Calculated properties

Formula  Symmetry  Method  Remark  Result
NiCu2Zn  Pmm2, no. 25  r²SCAN  metallic, and in good metals electrons carry most of the heat  bulk-to-shear modulus ratio 2.57; longitudinal wave velocity 5.27 km/s; transverse speed of sound 2.67 km/s; mean acoustic wave velocity 2.99 km/s; Debye characteristic temperature 394 K; κ_min 1.2 W/m·K
C2H10N2O12S4Zn3  C2/c, no. 15  r²SCAN+rVV10  -  hole density-of-states effective mass 10 m0; effective density of states at the valence band edge at 300 K 8.3e+20 per cm³; ΔE(VB1–VB2) 0.00 eV